Relaxed structures from a DFT study of Sc on Hf's site in HfZrO4 (P21)

They can include metastable forms and reference structures, such as a clean host or a free molecule. Learned potentials proposed many of the starting structures, and made any amorphous part.

A periodic cell (Hf15O64ScZr16, charge -1), relaxed in r2SCAN with forces of up to 0.13 eV/Å left:
96
Lattice="-0.0046 0 10.5321 10.0993 0 5.2652 -0.0023 10.1551 5.266" pbc="T T T"
O 2.175 0.739 1.935
Zr 1.18 2.537 2.447
Zr 3.853 0.014 2.786
O 2.892 3.245 3.343
O 0.192 1.277 3.869
O 5.227 1.275 3.858
O 0.187 6.351 3.868
O 0.191 3.815 4.068
O 2.856 0.737 4.577
O 7.882 0.745 4.566
O 2.856 5.802 4.573
Hf 3.873 2.543 5.094
Hf 1.17 0.01 5.428
Hf 6.214 0.002 5.436
Hf 1.174 5.075 5.438
O 2.196 3.272 5.96
O 7.252 3.279 5.963
O 2.212 8.295 5.984
O 4.846 1.278 6.468
O 9.87 1.294 6.496
O 4.852 6.35 6.465
O 4.867 3.813 6.671
O 2.144 0.702 7.187
O 7.193 0.699 7.19
O 2.145 5.761 7.2
O 7.203 5.782 7.192
Zr 1.174 2.544 7.744
Zr 6.234 2.547 7.73
Zr 1.181 7.636 7.71
Zr 6.228 7.629 7.736
Zr 8.934 0.02 8.038
Zr 3.853 0.018 8.087
Zr 3.863 5.086 8.069
Zr 8.917 5.092 8.069
O 2.891 3.25 8.603
O 7.942 3.248 8.606
O 2.889 8.327 8.617
O 7.929 8.324 8.612
O 0.134 1.309 9.096
O 5.253 1.276 9.128
O 0.177 6.361 9.132
O 5.23 6.352 9.13
O 0.196 3.828 9.339
O 5.241 3.812 9.335
O 0.194 8.9 9.32
O 5.243 8.89 9.333
O 7.906 0.742 9.826
O 2.87 0.759 9.814
O 2.848 5.824 9.836
O 7.898 5.819 9.834
Hf 3.86 2.525 10.359
Hf 8.928 2.541 10.36
Hf 3.871 7.627 10.365
Hf 8.942 7.64 10.362
Hf 6.229 0.007 10.696
Hf 1.166 5.099 10.707
Hf 6.222 5.081 10.701
O 2.204 3.304 11.23
O 7.252 3.281 11.228
O 2.189 8.358 11.231
O 7.243 8.356 11.226
O 4.863 1.277 11.725
O 9.902 1.277 11.72
O 9.898 6.343 11.727
O 4.849 6.351 11.728
O 4.875 3.813 11.945
O 9.914 3.809 11.941
O 4.858 8.889 11.934
O 9.891 8.871 11.935
O 7.208 0.71 12.45
O 2.15 5.794 12.462
O 7.203 5.786 12.456
Zr 6.234 2.546 13.002
Zr 1.166 7.647 13.008
Zr 6.227 7.631 12.996
Zr 8.925 0.012 13.337
Zr 3.857 5.083 13.328
Zr 8.915 5.091 13.334
O 7.933 3.26 13.877
O 2.894 8.315 13.874
O 7.933 8.324 13.874
O 5.231 6.347 14.389
O 5.241 3.813 14.603
O 0.179 8.888 14.567
O 5.242 8.893 14.598
O 7.895 5.824 15.102
Hf 8.939 2.531 15.633
Hf 3.868 7.618 15.63
Hf 8.924 7.632 15.618
Hf 6.22 5.079 15.967
Sc 1.182 10.141 15.97
O 7.243 8.355 16.496
O 9.892 6.368 17.003
O 9.918 3.832 17.198
O 4.864 8.893 17.201
O 9.904 8.9 17.181

A periodic cell (Hf15O64ScZr16, charge +1), relaxed in r2SCAN with forces of up to 0.36 eV/Å left:
96
Lattice="-0.0046 0 10.5321 10.0993 0 5.2652 -0.0023 10.1551 5.266" pbc="T T T"
Zr 1.13 2.627 2.455
O 2.878 3.254 3.343
O 0.216 1.273 3.84
O 5.292 1.268 3.875
O 0.18 6.333 3.855
O 0.194 3.815 4.048
O 2.825 0.761 4.444
O 2.838 5.824 4.548
O 7.948 0.715 4.587
Hf 3.878 2.551 5.076
Hf 1.178 0.01 5.426
Hf 1.171 5.084 5.434
O 7.244 3.249 5.97
O 2.214 3.276 5.972
O 2.156 8.251 5.975
O 4.853 1.243 6.409
O 4.835 6.329 6.448
O 9.884 1.3 6.527
O 4.866 3.781 6.673
O 2.191 0.722 7.245
O 7.154 0.667 7.217
O 2.139 5.735 7.206
O 7.196 5.779 7.168
Zr 6.225 2.521 7.736
Zr 1.18 2.563 7.741
Zr 1.191 7.617 7.713
Zr 6.233 7.6 7.703
Zr 8.919 0.021 8.066
Zr 3.86 5.055 8.053
Zr 8.9 5.098 8.052
Zr 3.996 10.141 8.102
O 7.942 3.238 8.59
O 7.903 8.312 8.594
O 2.886 8.368 8.606
O 2.884 3.201 8.686
O 0.171 1.277 9.097
O 4.999 1.255 9.143
O 5.219 6.344 9.107
O 0.17 6.364 9.132
O 0.21 3.825 9.337
O 5.28 3.813 9.328
O 0.195 8.911 9.332
O 5.253 8.886 9.313
O 7.854 0.783 9.805
O 2.841 5.836 9.812
O 7.894 5.806 9.812
Hf 3.866 7.598 10.336
Hf 8.902 7.584 10.35
Hf 8.923 2.551 10.356
Hf 3.918 2.659 10.463
Hf 6.211 0.001 10.688
O 2.695 0.876 10.679
Hf 1.161 5.123 10.697
Hf 6.23 5.099 10.695
Hf 6.273 10.145 10.684
O 7.262 3.293 11.231
O 7.237 8.325 11.217
O 2.227 3.412 11.306
O 2.245 8.415 11.258
O 9.923 1.274 11.701
O 9.894 6.335 11.728
O 4.851 6.351 11.716
O 4.927 1.313 11.76
O 4.891 3.838 11.94
O 9.913 3.809 11.921
O 4.898 8.856 11.896
O 9.856 8.861 11.949
O 2.354 0.801 12.149
O 7.223 0.706 12.447
O 2.161 5.864 12.443
O 7.213 5.771 12.451
Zr 6.269 2.561 12.999
Zr 1.16 7.646 13.004
Zr 6.26 7.593 13.009
Zr 3.932 10.073 13.182
Zr 8.918 0.003 13.304
Zr 3.837 5.097 13.321
Zr 8.931 5.084 13.331
O 7.963 3.242 13.887
O 7.942 8.33 13.876
O 2.839 8.435 13.928
O 5.206 6.345 14.379
O 0.114 8.837 14.542
O 5.236 3.808 14.588
O 5.245 8.888 14.564
O 7.879 5.827 15.086
Hf 8.947 2.534 15.628
Hf 3.846 7.618 15.626
Hf 8.919 7.628 15.616
Sc 0.919 10.02 15.939
Hf 6.215 5.063 15.954
O 7.239 8.375 16.482
O 9.887 6.374 17.001
O 9.906 3.847 17.181
O 4.85 8.888 17.171
O 9.924 8.901 17.174

A periodic cell (Hf15O64ScZr16, atomic moments summing to 0.9 μB), relaxed in r2SCAN with forces of up to 0.15 eV/Å left:
96
Lattice="-0.0046 0 10.5321 10.0993 0 5.2652 -0.0023 10.1551 5.266" pbc="T T T"
O 2.186 0.745 1.929
Zr 1.172 2.54 2.451
Zr 3.864 0.012 2.784
O 2.883 3.249 3.349
O 0.191 1.275 3.869
O 5.224 1.275 3.856
O 0.184 6.348 3.869
O 0.19 3.814 4.067
O 2.845 0.745 4.571
O 7.879 0.746 4.564
O 2.849 5.812 4.567
Hf 3.878 2.544 5.097
Hf 1.16 0.009 5.43
Hf 6.214 -0.001 5.436
Hf 1.17 5.078 5.436
O 2.199 3.278 5.963
O 7.253 3.279 5.965
O 2.219 8.309 5.993
O 4.843 1.272 6.465
O 9.873 1.291 6.496
O 4.851 6.345 6.464
O 4.863 3.808 6.669
O 2.151 0.711 7.185
O 7.194 0.699 7.191
O 2.146 5.765 7.197
O 7.203 5.783 7.188
Zr 1.166 2.546 7.747
Zr 6.233 2.545 7.731
Zr 1.171 7.63 7.718
Zr 6.229 7.623 7.738
Zr 8.931 0.016 8.039
Zr 3.863 0.016 8.076
Zr 3.864 5.086 8.065
Zr 8.915 5.09 8.068
O 7.94 3.248 8.608
O 2.885 3.252 8.611
O 2.881 8.332 8.621
O 7.924 8.325 8.617
O 0.131 1.307 9.094
O 5.241 1.276 9.128
O 0.176 6.359 9.135
O 5.227 6.351 9.129
O 0.198 3.825 9.336
O 5.244 3.812 9.332
O 0.193 8.899 9.321
O 5.243 8.887 9.335
O 7.897 0.747 9.821
O 2.849 0.776 9.812
O 2.844 5.825 9.831
O 7.894 5.821 9.831
Hf 3.87 2.533 10.36
Hf 8.927 2.542 10.359
Hf 3.877 7.623 10.366
Hf 8.941 7.637 10.363
Hf 6.228 0.005 10.697
Hf 1.162 5.099 10.706
Hf 6.221 5.08 10.699
O 2.208 3.311 11.238
O 7.252 3.284 11.231
O 2.197 8.366 11.238
O 7.244 8.358 11.231
O 4.859 1.272 11.723
O 9.9 1.275 11.72
O 4.849 6.348 11.728
O 9.897 6.344 11.73
O 4.868 3.809 11.941
O 9.911 3.809 11.938
O 4.854 8.886 11.937
O 9.892 8.87 11.934
O 7.208 0.713 12.448
O 2.153 5.802 12.456
O 7.203 5.787 12.454
Zr 6.233 2.546 13.002
Zr 1.157 7.644 13.012
Zr 6.227 7.627 12.999
Zr 8.921 0.011 13.337
Zr 3.859 5.084 13.325
Zr 8.914 5.09 13.333
O 7.931 3.261 13.88
O 2.883 8.327 13.886
O 7.931 8.324 13.878
O 5.227 6.347 14.39
O 5.24 3.813 14.599
O 0.177 8.886 14.569
O 5.243 8.894 14.597
O 7.891 5.826 15.098
Hf 8.94 2.531 15.633
Hf 3.877 7.616 15.631
Hf 8.923 7.629 15.622
Hf 6.219 5.077 15.965
Sc 1.165 10.139 15.97
O 7.246 8.359 16.501
O 9.891 6.366 17.006
O 9.913 3.828 17.193
O 4.861 8.889 17.202
O 9.903 8.899 17.183

A periodic cell (Hf31O128ScZr32, charge -1), relaxed in r2SCAN:
192
Lattice="10.1016 -10.1551 -0.0009 -10.1016 -10.1551 0.0009 -10.097 0 -10.5312" pbc="T T T"
Hf -13.971 -15.231 -10.361
Hf -8.923 -15.22 -10.361
Sc -19.01 -10.167 -10.36
Hf -3.873 -10.154 -10.361
Hf -13.974 -10.147 -10.364
Hf -8.923 -10.148 -10.363
Hf -13.974 -5.073 -10.363
Hf -8.921 -5.073 -10.359
O -7.888 -17.004 -9.833
O -2.853 -11.956 -9.838
O -12.943 -11.948 -9.831
O -7.897 -11.947 -9.834
O -12.942 -6.872 -9.834
O -7.897 -6.881 -9.835
O -2.844 -6.874 -9.832
O -7.883 -1.861 -9.811
O -5.244 -13.956 -9.338
O -10.293 -13.945 -9.332
O -15.328 -8.873 -9.336
O -10.291 -8.877 -9.336
O -5.247 -8.878 -9.335
O -0.228 -8.857 -9.296
O -10.296 -3.811 -9.336
O -5.24 -3.803 -9.33
O -10.273 -16.479 -9.131
O -5.222 -16.493 -9.121
O -15.324 -11.415 -9.127
O -10.278 -11.413 -9.132
O -5.234 -11.42 -9.127
O -0.202 -11.44 -9.125
O -10.279 -6.345 -9.128
O -5.228 -6.343 -9.129
O -7.917 -19.568 -8.591
O -12.989 -14.523 -8.608
O -7.938 -14.51 -8.607
O -2.893 -14.527 -8.607
O -2.906 -9.456 -8.603
O -12.986 -9.443 -8.611
O -7.941 -9.447 -8.61
O -7.948 -4.394 -8.598
Zr -8.915 -17.773 -8.08
Zr -13.966 -12.679 -8.064
Zr -8.915 -12.676 -8.065
Zr -3.861 -12.682 -8.067
Zr -13.966 -7.603 -8.065
Zr -8.913 -7.604 -8.067
Zr -3.86 -7.608 -8.068
Zr -8.914 -2.518 -8.085
Zr -1.162 -10.136 -7.754
Zr -11.277 -15.219 -7.733
Zr -6.232 -15.222 -7.733
Zr -16.345 -10.138 -7.74
Zr -11.282 -10.14 -7.736
Zr -6.229 -10.141 -7.734
Zr -11.279 -5.063 -7.736
Zr -6.231 -5.068 -7.733
O -7.204 -17.054 -7.181
O -12.253 -11.982 -7.192
O -7.206 -11.98 -7.189
O -2.16 -11.988 -7.188
O -12.254 -6.906 -7.193
O -7.202 -6.912 -7.194
O -2.154 -6.903 -7.19
O -7.205 -1.825 -7.179
O -9.915 -13.952 -6.669
O -4.868 -13.956 -6.669
O -14.968 -8.875 -6.671
O -9.917 -8.878 -6.678
O -4.868 -8.879 -6.67
O 0.192 -8.876 -6.654
O -9.919 -3.802 -6.67
O -4.866 -3.801 -6.672
O -9.907 -16.489 -6.46
O -4.849 -16.492 -6.463
O -14.947 -11.42 -6.461
O -9.903 -11.414 -6.472
O -4.853 -11.413 -6.465
O 0.199 -11.411 -6.467
O -9.901 -6.339 -6.467
O -4.85 -6.338 -6.465
O -7.252 -14.485 -5.962
O -2.199 -14.488 -5.968
O -12.302 -9.41 -5.97
O -7.249 -9.408 -5.971
O -2.198 -9.406 -5.969
O 2.859 -9.412 -5.95
O -7.246 -4.336 -5.964
O -2.199 -4.331 -5.965
Hf -6.222 -17.764 -5.438
Hf -11.272 -12.685 -5.437
Hf -6.223 -12.684 -5.434
Hf -1.17 -12.684 -5.445
Hf -11.272 -7.608 -5.44
Hf -6.221 -7.609 -5.436
Hf -1.17 -7.611 -5.438
Hf -6.221 -2.529 -5.439
Hf -8.928 -15.223 -5.09
Hf -3.875 -15.225 -5.096
Hf -13.978 -10.147 -5.096
Hf -8.926 -10.147 -5.101
Hf -3.873 -10.147 -5.097
Hf 1.175 -10.146 -5.098
Hf -8.927 -5.07 -5.097
Hf -3.875 -5.07 -5.098
O -2.845 -17.026 -4.569
O -7.901 -11.948 -4.568
O -2.845 -11.948 -4.567
O 2.204 -11.948 -4.566
O -7.897 -6.869 -4.576
O -2.846 -6.869 -4.569
O 2.204 -6.869 -4.562
O -2.851 -1.797 -4.571
O -5.246 -13.953 -4.068
O -0.194 -13.951 -4.07
O -10.294 -8.876 -4.086
O -5.242 -8.871 -4.068
O -0.194 -8.873 -4.063
O 4.855 -8.876 -4.068
O -5.245 -3.799 -4.07
O -0.199 -3.795 -4.064
O -5.227 -16.493 -3.861
O -0.182 -16.492 -3.864
O -10.288 -11.413 -3.88
O -5.227 -11.418 -3.866
O -0.181 -11.414 -3.866
O 4.869 -11.414 -3.863
O -5.23 -6.336 -3.865
O -0.18 -6.337 -3.859
O -7.949 -9.446 -3.353
O -2.895 -19.598 -3.348
O -7.944 -14.524 -3.338
O -2.893 -14.52 -3.345
O 2.157 -14.518 -3.346
O -2.887 -9.442 -3.346
O 2.155 -9.443 -3.34
O -2.893 -4.369 -3.343
Zr -3.861 -17.76 -2.798
Zr -8.926 -12.665 -2.789
Zr -3.87 -12.677 -2.8
Zr 1.183 -12.678 -2.803
Zr -8.923 -7.608 -2.793
Zr -3.865 -7.599 -2.801
Zr 1.184 -7.601 -2.799
Zr -3.867 -2.525 -2.799
Zr -6.234 -15.221 -2.468
Zr -1.184 -15.219 -2.467
Zr -11.273 -10.14 -2.462
Zr -1.181 -10.14 -2.469
Zr 3.867 -10.14 -2.47
Zr -6.234 -5.062 -2.469
Zr -1.183 -5.061 -2.462
Zr -6.242 -10.134 -2.449
O -2.163 -17.048 -1.924
O -7.199 -11.993 -1.927
O -2.156 -11.98 -1.926
O 2.892 -11.981 -1.926
O -7.208 -6.894 -1.934
O -2.154 -6.907 -1.923
O 2.896 -6.911 -1.925
O -2.17 -1.829 -1.923
O -4.863 -13.962 -1.409
O 0.18 -13.949 -1.407
O -4.84 -8.877 -1.409
O 0.185 -8.878 -1.405
O 5.228 -8.878 -1.407
O -9.965 -8.844 -1.441
O -4.869 -3.8 -1.405
O 0.187 -3.806 -1.401
O -4.855 -16.497 -1.197
O 0.199 -16.48 -1.199
O -9.918 -11.423 -1.234
O -4.848 -11.415 -1.199
O 0.197 -11.412 -1.202
O 5.241 -11.415 -1.202
O -4.856 -6.337 -1.203
O 0.198 -6.34 -1.198
O -2.202 -14.481 -0.699
O 2.848 -14.479 -0.706
O -7.223 -9.39 -0.725
O -2.194 -9.413 -0.7
O 2.849 -9.412 -0.701
O 7.886 -9.41 -0.702
O 2.858 -4.351 -0.698
O -2.202 -4.335 -0.701
Hf -1.156 -17.78 -0.166
Hf -6.228 -12.691 -0.169
Hf -1.173 -12.684 -0.173
Hf 3.877 -12.686 -0.172
Hf -6.237 -7.627 -0.179
Hf -1.172 -7.61 -0.171
Hf 3.879 -7.611 -0.173
Hf -1.156 -2.514 -0.172

A periodic cell (Hf31O128ScZr32, charge +1), relaxed in r2SCAN with forces of up to 0.13 eV/Å left:
192
Lattice="10.1016 -10.1551 -0.0009 -10.1016 -10.1551 0.0009 -10.097 0 -10.5312" pbc="T T T"
Hf -13.978 -15.23 -10.366
Hf -8.93 -15.182 -10.351
Sc -19.265 -10.292 -10.383
Hf -13.977 -10.152 -10.356
Hf -3.879 -10.153 -10.361
Hf -8.92 -10.141 -10.36
O -17.483 -9.274 -10.384
Hf -8.923 -5.077 -10.362
Hf -13.961 -5.044 -10.348
O -7.867 -16.896 -9.754
O -2.874 -11.97 -9.838
O -12.949 -11.939 -9.836
O -7.9 -11.937 -9.831
O -12.933 -6.855 -9.815
O -7.889 -6.875 -9.834
O -2.84 -6.875 -9.831
O -7.929 -1.885 -9.809
O -10.304 -13.93 -9.316
O -5.246 -13.945 -9.328
O -10.292 -8.872 -9.337
O -5.244 -8.874 -9.337
O -15.254 -8.831 -9.289
O -0.198 -8.849 -9.265
O -10.294 -3.815 -9.332
O -5.243 -3.798 -9.333
O -10.288 -16.456 -9.126
O -5.202 -16.464 -9.109
O -0.239 -11.45 -9.11
O -15.328 -11.413 -9.14
O -10.28 -11.401 -9.125
O -5.237 -11.408 -9.121
O -10.274 -6.342 -9.125
O -5.223 -6.338 -9.126
O -17.822 -9.342 -8.922
O -12.997 -14.521 -8.609
O -7.946 -14.468 -8.594
O -2.878 -14.512 -8.604
O -12.965 -9.452 -8.599
O -2.9 -9.454 -8.6
O -7.938 -9.443 -8.601
O -7.944 -4.401 -8.595
Zr -8.963 -17.672 -8.072
Zr -13.946 -12.696 -8.069
Zr -8.918 -12.654 -8.054
Zr -3.863 -12.672 -8.059
Zr -8.908 -7.598 -8.065
Zr -3.86 -7.604 -8.067
Zr -8.898 -2.541 -8.075
Zr -13.919 -7.59 -8.044
Zr -11.292 -15.192 -7.717
Zr -6.25 -15.202 -7.729
Zr -16.193 -10.165 -7.682
Zr -11.261 -10.134 -7.719
Zr -6.228 -10.135 -7.729
Zr -1.177 -10.129 -7.732
Zr -11.263 -5.06 -7.728
Zr -6.225 -5.072 -7.728
O -7.214 -17.043 -7.183
O -12.237 -11.993 -7.192
O -7.205 -11.97 -7.173
O -2.168 -11.969 -7.173
O -12.22 -6.907 -7.174
O -7.197 -6.915 -7.176
O -2.149 -6.896 -7.182
O -7.196 -1.787 -7.187
O -4.869 -13.959 -6.672
O -9.917 -13.941 -6.656
O -9.897 -8.87 -6.659
O -4.857 -8.881 -6.675
O 0.233 -8.872 -6.688
O -9.913 -3.802 -6.661
O -4.864 -3.797 -6.667
O -14.914 -8.877 -6.634
O -9.898 -16.476 -6.474
O -4.852 -16.495 -6.465
O -14.924 -11.413 -6.47
O -4.851 -11.418 -6.461
O 0.203 -11.407 -6.474
O -9.884 -6.336 -6.452
O -4.848 -6.337 -6.453
O -9.886 -11.402 -6.44
O 2.828 -9.394 -6.098
O -7.254 -14.479 -5.962
O -2.197 -14.486 -5.965
O -2.171 -9.394 -5.959
O -7.251 -4.322 -5.964
O -2.205 -4.33 -5.958
O -12.274 -9.413 -5.946
O -7.238 -9.411 -5.927
Hf -6.221 -17.755 -5.445
Hf -11.269 -12.68 -5.427
Hf -6.219 -12.7 -5.448
Hf -1.159 -12.687 -5.444
Hf -11.248 -7.61 -5.419
Hf -6.215 -7.608 -5.431
Hf -1.17 -7.595 -5.433
Hf -6.222 -2.541 -5.435
Hf -8.924 -15.214 -5.085
Hf -3.87 -15.232 -5.099
Hf -3.837 -10.154 -5.127
Hf -13.95 -10.143 -5.069
Hf -8.914 -10.146 -5.07
Hf 1.18 -10.145 -5.111
Hf -8.92 -5.071 -5.083
Hf -3.875 -5.081 -5.081
O -2.84 -17.031 -4.567
O -2.827 -11.95 -4.559
O 2.209 -11.943 -4.574
O 2.21 -6.86 -4.569
O -2.843 -1.788 -4.561
O -7.856 -11.918 -4.518
O -7.879 -6.871 -4.529
O -2.848 -6.887 -4.542
O -5.235 -13.957 -4.07
O -0.189 -13.951 -4.061
O -10.262 -8.877 -4.054
O -5.218 -8.899 -4.096
O -0.195 -8.876 -4.079
O 4.847 -8.88 -4.074
O -5.257 -3.817 -4.064
O -0.192 -3.794 -4.06
O -5.229 -16.497 -3.869
O -0.175 -16.492 -3.85
O -10.272 -11.418 -3.862
O -5.191 -11.447 -3.889
O -0.167 -11.406 -3.87
O 4.869 -11.42 -3.874
O -0.172 -6.34 -3.87
O -5.229 -6.364 -3.833
O 2.178 -9.431 -3.387
O -2.895 -19.589 -3.334
O -7.933 -14.499 -3.345
O -2.885 -14.537 -3.339
O 2.161 -14.526 -3.328
O -2.92 -9.464 -3.321
O -2.897 -4.371 -3.34
O -7.915 -9.44 -3.22
Zr -3.864 -17.748 -2.796
Zr -8.932 -12.681 -2.781
Zr -3.827 -12.714 -2.788
Zr 1.186 -12.674 -2.799
Zr -8.918 -7.59 -2.76
Zr -3.879 -7.63 -2.772
Zr 1.19 -7.608 -2.802
Zr -3.884 -2.533 -2.798
Zr -6.16 -10.232 -2.593
Zr -6.228 -15.223 -2.473
Zr -1.174 -15.224 -2.454
Zr -11.294 -10.151 -2.469
Zr -1.178 -10.142 -2.478
Zr 3.873 -10.139 -2.47
Zr -6.24 -5.079 -2.453
Zr -1.186 -5.079 -2.478
O -2.153 -17.062 -1.913
O -2.14 -11.98 -1.923
O 2.888 -11.974 -1.925
O -7.25 -11.883 -1.86
O -2.16 -6.916 -1.927
O 2.893 -6.902 -1.929
O -2.2 -1.834 -1.921
O -7.214 -6.94 -1.827
O -4.878 -13.955 -1.407
O 0.181 -13.944 -1.397
O -9.941 -8.885 -1.414
O -5.095 -8.891 -1.376
O 0.17 -8.884 -1.413
O 5.238 -8.877 -1.407
O -4.878 -3.803 -1.401
O 0.178 -3.829 -1.407
O -4.855 -16.491 -1.202
O 0.201 -16.488 -1.177
O -4.845 -11.418 -1.221
O 0.194 -11.405 -1.198
O 5.233 -11.412 -1.2
O -4.819 -6.332 -1.181
O 0.195 -6.349 -1.201
O 0.113 -1.327 -1.246
O -2.21 -14.472 -0.701
O 2.853 -14.478 -0.696
O -2.253 -9.378 -0.723
O 2.842 -9.4 -0.717
O 7.915 -9.43 -0.681
O -2.2 -4.35 -0.708
O 2.845 -4.323 -0.713
Hf -1.165 -17.783 -0.162
Hf -6.246 -12.69 -0.159
Hf -1.168 -12.678 -0.164
Hf 3.874 -12.677 -0.166
Hf -1.171 -7.604 -0.169
Hf 3.88 -7.611 -0.173
Hf -1.212 -2.571 -0.173
Hf -6.174 -7.486 -0.054

A periodic cell (Hf15O64ScZr16, charge +1), relaxed in r2SCAN with forces of up to 0.32 eV/Å left:
96
Lattice="-0.0046 0 10.5321 10.0993 0 5.2652 -0.0023 10.1551 5.266" pbc="T T T"
Zr 1.119 2.676 2.544
O 2.308 0.833 2.832
O 2.861 3.34 3.416
O 0.124 1.318 3.909
O 5.204 1.266 3.893
O 0.183 6.352 3.867
O 0.17 3.845 4.071
O 2.667 0.78 4.301
O 7.915 0.723 4.592
O 2.837 5.871 4.558
Hf 3.918 2.629 5.113
Hf 1.189 5.094 5.441
Hf 6.231 0.007 5.471
O 7.247 3.255 5.947
O 2.209 3.299 5.972
O 2.299 8.484 6.062
O 4.818 1.269 6.442
O 4.861 6.324 6.446
O 10.092 1.284 6.513
O 4.863 3.811 6.652
O 2.186 0.742 7.046
O 7.237 0.739 7.178
O 7.209 5.743 7.166
O 2.172 5.817 7.171
Zr 1.17 2.549 7.733
Zr 6.238 2.56 7.73
Zr 6.296 7.54 7.724
Zr 1.202 7.647 7.707
Zr 8.951 0.018 8.029
Zr 4.109 9.993 8.019
Zr 3.843 0.017 8.086
Zr 3.864 5.095 8.066
Zr 8.915 5.111 8.076
O 2.866 3.268 8.617
O 7.931 3.262 8.616
O 2.948 8.289 8.62
O 7.937 8.299 8.606
O 0.132 1.279 9.064
O 5.234 1.27 9.112
O 0.193 6.343 9.115
O 5.228 6.341 9.128
O 0.192 3.8 9.344
O 5.236 3.809 9.322
O 0.207 8.898 9.29
O 5.286 8.872 9.349
O 7.895 0.741 9.828
O 2.821 0.783 9.833
O 2.847 5.805 9.844
O 7.879 5.823 9.823
Hf 3.846 2.537 10.352
Hf 8.894 2.553 10.367
Hf 3.858 7.6 10.381
Hf 8.922 7.618 10.373
Hf 1.161 5.078 10.693
Hf 6.207 5.07 10.7
Hf 1.02 10.136 10.749
O 7.22 3.262 11.242
O 2.188 8.391 11.225
O 7.241 8.364 11.233
O 2.196 3.258 11.301
O 4.805 1.221 11.717
O 4.854 6.342 11.728
O 9.919 6.349 11.725
O 9.831 1.272 11.754
O 4.856 3.796 11.946
O 9.92 3.807 11.93
O 4.859 8.893 11.947
O 9.902 8.872 11.906
O 2.147 5.795 12.446
O 7.215 5.782 12.442
O 7.134 0.673 12.474
Zr 6.225 2.542 13.001
Zr 1.168 7.62 12.99
Zr 6.233 7.622 12.995
Zr 8.869 0.004 13.333
Zr 3.857 5.099 13.32
Zr 8.917 5.076 13.324
O 7.934 3.232 13.884
O 7.936 8.347 13.861
O 2.845 8.359 13.896
O 5.229 6.349 14.383
O 0.149 8.862 14.536
O 5.246 3.82 14.588
O 5.221 8.889 14.594
O 7.898 5.825 15.078
Hf 8.952 2.503 15.641
Hf 3.866 7.618 15.626
Hf 8.925 7.604 15.585
Sc 1.099 10.078 15.811
Hf 6.234 5.075 15.941
Hf 6.242 10.14 15.926
O 7.279 8.338 16.479
O 9.898 6.362 16.988
O 9.872 3.841 17.194
O 4.96 8.812 17.174
O 9.888 8.893 17.171

A periodic cell (Hf15O64ScZr16, charge +1), relaxed in HSE06 with forces of up to 0.12 eV/Å left:
96
Lattice="-0.0046 0 10.5321 10.0993 0 5.2652 -0.0023 10.1551 5.266" pbc="T T T"
Zr 1.127 2.623 2.456
O 2.854 3.278 3.344
O 0.21 1.271 3.825
O 0.175 6.33 3.838
O 5.283 1.261 3.857
O 0.182 3.811 4.039
O 2.83 0.761 4.435
O 2.841 5.829 4.535
O 7.952 0.714 4.573
Hf 3.869 2.543 5.073
Hf 1.184 0.004 5.425
Hf 1.176 5.076 5.436
O 7.235 3.245 5.981
O 2.207 3.273 5.984
O 2.144 8.269 5.985
O 4.867 1.242 6.415
O 4.849 6.329 6.45
O 9.9 1.294 6.529
O 4.867 3.78 6.688
O 7.175 0.69 7.213
O 2.164 5.76 7.199
O 7.215 5.795 7.167
O 2.211 0.741 7.252
Zr 6.221 2.519 7.733
Zr 1.179 2.554 7.744
Zr 1.19 7.614 7.707
Zr 6.237 7.592 7.703
Zr 3.862 5.054 8.05
Zr 8.92 0.018 8.061
Zr 8.9 5.092 8.053
Zr 3.995 10.129 8.102
O 7.919 3.255 8.593
O 7.888 8.328 8.592
O 2.868 8.382 8.603
O 2.865 3.221 8.688
O 0.172 1.269 9.089
O 4.995 1.255 9.126
O 5.217 6.341 9.092
O 0.169 6.359 9.116
O 0.196 3.82 9.334
O 5.264 3.814 9.325
O 0.185 8.91 9.324
O 5.239 8.886 9.306
O 7.866 0.778 9.796
O 2.85 5.832 9.802
O 7.901 5.803 9.799
Hf 3.862 7.59 10.335
Hf 8.897 7.58 10.347
Hf 8.919 2.543 10.356
Hf 3.914 2.657 10.462
O 2.687 0.871 10.717
Hf 1.167 5.118 10.698
Hf 6.236 5.092 10.696
Hf 6.277 10.142 10.685
O 7.254 3.29 11.244
O 7.229 8.323 11.226
O 2.22 3.413 11.317
O 2.238 8.412 11.266
O 9.939 1.272 11.708
O 4.866 6.347 11.72
O 9.909 6.335 11.73
O 4.942 1.307 11.762
O 9.918 3.806 11.937
O 4.899 8.853 11.912
O 4.888 3.829 11.95
O 9.86 8.864 11.955
O 2.369 0.806 12.131
O 7.247 0.725 12.446
O 7.234 5.792 12.448
O 2.184 5.887 12.443
Zr 6.271 2.55 13
Zr 1.161 7.64 13.007
Zr 6.263 7.586 13.009
Zr 3.933 10.071 13.181
Zr 3.838 5.093 13.322
Zr 8.931 5.079 13.331
O 7.943 3.26 13.889
O 7.923 8.348 13.876
O 2.819 8.463 13.935
O 5.203 6.342 14.362
O 0.105 8.838 14.542
O 5.221 3.804 14.582
O 5.232 8.887 14.56
O 7.887 5.822 15.076
Hf 8.941 2.525 15.628
Hf 3.836 7.616 15.627
Hf 8.915 7.621 15.612
Sc 0.92 10.007 15.946
Hf 6.218 5.057 15.953
Hf 6.218 10.147 15.955
O 7.234 8.368 16.492
O 9.901 6.372 17.004
O 9.908 3.84 17.199
O 4.859 8.885 17.187
O 9.929 8.897 17.188
Zr 8.92 10.152 18.573
